According to PET-MAD-S 1.6 (machine-learned potential), a neutral vacant Se site (site 1 of 6) in trigonal ordered Ta0.5Nb0.5S0.5Se1.5 in P3m1, trigonal (36-atom simulation cell, with respect to the elemental phases) (remark: doubtful: it includes the strain energy of another functional's geometry) has a formation energy of 2.92 eV.
According to GGA-PBE, a neutral Mg-on-vanadium antisite defect in monoclinic MgV2O6 in C2/m, monoclinic (27-atom simulation cell, with respect to the elemental phases) has a formation energy of 6.90 eV.